Computed values

Compound; Symmetry; Case; Method; Strain energy [meV atom⁻¹]; Tension-positive uniaxial stress [GPa]
rock-salt BaTe; -; under uniaxial strain of -1.5% in the [111] direction; PBE+D3(BJ); 0.871; -0.410
Si5C4Ge; Imm2; -3% uniaxial strain along [010]; PET-OMat-S (machine-learned potential); 10.75; -9.957
ordered K0.5Na0.5GaTe2; I422; under uniaxial strain of -1% in the [110] direction; DFT (PBEsol); 0.338; -0.374
Hg4ZnSe5; R3m; +1% uniaxial strain along [0001]; MACE-MPA-0 (machine-learned potential); 0.564; 0.618